Simulation summary

| crystal | functional | remark | result | expt. |
|---|---|---|---|---|
| Fm-3m Cu(110) on F-43m AlSb(110) | r2SCAN+rVV10 with HSE06 band edges | this method failed a lab check: a barrier's change between two metals on one substrate | Schottky barrier height for electrons 0.879 eV; Schottky barrier height for holes 0.675 eV | Cu on AlSb: Schottky barrier for holes = 0.44 eV (p-type) |
| Zn0.3125Cd0.6875Se/Cd0.375Mg0.625S0.4375Se0.5625 on InP(001) | HSE06 + SOC | - | electron barrier from the first layer into the second layer 0.567 eV; hole barrier from the first layer into the second layer 0.720 eV; calculated band gap Eg of the first layer 1.56 eV; calculated band gap Eg of the second layer 2.84 eV | - |